First-principles data

r2SCAN+rVV10 predicts that Ca₂SeCl₂ (P3̄m1) has a calculated E_gap of 3.7 eV.
r2SCAN gives the (103) TiCa₂O₄ surface (P2₁/c) a γ_surf of 0.8 J/m2.
r2SCAN+rVV10 predicts that HgIBr (Cmc2₁) has a mean atomic volume of 36 Å3/atom.
r2SCAN gives Al₅CoSc (I4/mmm) a mean atomic volume of 16 Å3/atom.
r2SCAN gives PdNa₂H₄ (I4/mmm) a net magnetization of 0.0 μ_B/atom.
r2SCAN predicts that Nb₂Hf₂Mg₃S₈ (Cm) has a mass density of 5.47 g cm⁻³, a decomposition energy (negative if stable) of 40 meV per atom and an E_coh of 5.16 eV per atom.
r2SCAN gives KAgPO4 (C2/c) a mass density of 4.02 g cm⁻³, a decomposition energy (negative if stable) of 69 meV per atom and an E_coh of 4.39 eV per atom.
r2SCAN+rVV10 gives YTeI (Pmmn) a formation energy per atom of -1.7 eV per atom.
r2SCAN predicts that Sr2Mn3Sb2O2 (I4/mmm) has a mean atomic volume of 20 Å3/atom.
r2SCAN+rVV10 predicts that Pb₄CuRb₃ (Pmmn) has a formation energy per atom of -0.2 eV per atom.
r2SCAN+rVV10 predicts that NbCu₃Te₃S (R3m) has a mean atomic volume of 24 Å3/atom.
r2SCAN predicts that Ti₂BiKO₆ (Amm2) has a formation energy per atom of -2.7 eV per atom.
r2SCAN+U gives Co2(AsO4)(OH) (Pnnm) a net magnetization of 0.0 μ_B/atom.
r2SCAN+U predicts that VCrO₃F (P2₁) has a mass density of 4.65 g cm⁻³.
r2SCAN predicts that H₃OGeF₅ (P2₁) has a mean atomic volume of 11 Å3/atom.
r2SCAN gives KPbO₄B (Pnma) a net magnetization of 0.0 μ_B/atom.
r2SCAN+U gives MnNaB₂O₅ (P1̄) (element: Na) an energy above hull after full Na removal of 199 meV per atom.
PBE gives ZnGd₂SeS₃ (Pc) a largest local moment of 6.88 Bohr magnetons, a Js of 0.00 T and an energy advantage of parallel spin alignment over the best alternative arrangement of -3 meV per magnetic atom.
r2SCAN predicts that La₂AsTe (I4₁/amd) has a bulk modulus of 63 GPa.
r2SCAN+rVV10 predicts that Tl₂SiAs₂ (Ibam) has a mass density of 7.25 g cm⁻³, a decomposition energy (negative if stable) of 55 meV per atom, an E_coh of 3.14 eV per atom and a density of states at the Fermi level of 0.16 per eV per atom.
HSEsol predicts that ordered Mg₀.₈Cd₀.₂S (C2/m) has a calculated smallest direct band-gap energy Eg,dir of 3.16 eV, a mass density of 3.46 g cm⁻³ and a decomposition energy (negative if stable) of 32 meV per atom.
r2SCAN predicts that La3TaO4N2 (Pc) has a calculated smallest direct band-gap energy Eg,dir of 3.49 eV.
r2SCAN linear response, Monte Carlo predicts that FeNaAs (P4/nmm) (transition: Néel) has a linear-response Néel temperature TN of 169 K. When FeNaAs (P4/nmm) is measured, the Néel temperature is 40 K (approximate, spin-density-wave order).
GW (G0W0@r2SCAN) gives PdNaK (Pnma) (start: r²SCAN) a calculated E_gap of 0.7 eV.
r2SCAN predicts that BiZnS2Cl (Pnma) has a mean atomic volume of 22 Å3/atom.
r2SCAN predicts that Th3CoNi2Ga3 (P-62m) has a mass density of 10.56 g cm⁻³, a decomposition energy (negative if stable) of 13 meV per atom, an E_coh of 5.06 eV per atom and a density of states at the Fermi level of 0.71 per eV per atom.
r2SCAN gives HfAgTlSe₃ (Cmcm) a mean atomic volume of 25 Å3/atom.
r2SCAN+U gives RuNiLiO₄ (C2) a largest local moment of 1.57 Bohr magnetons, a Js of 0.00 T and an energy advantage of parallel spin alignment over the best alternative arrangement of -80.3 meV per magnetic atom.
HSE06 predicts that CsAgCd2Te3 (P42/mmc) has a calculated smallest direct band-gap energy Eg,dir of 0.91 eV.
r2SCAN predicts that ThLiF₅ (P2₁2₁2₁) has a mean atomic volume of 12 Å3/atom.
r2SCAN predicts that SnMgCu₂S₄ (I4̄2m) has a formation energy per atom of -0.7 eV per atom.
r2SCAN predicts that RuCaSr₂O₆ (P2₁/c) (remark: the magnetic order is undecided) has a largest local moment of 1.09 Bohr magnetons, a Js of 0.17 T, a magnitude of the spin polarisation of the Fermi-level density of states of 100 % and an energy advantage of parallel spin alignment over the best alternative arrangement of 0.0 meV per magnetic atom.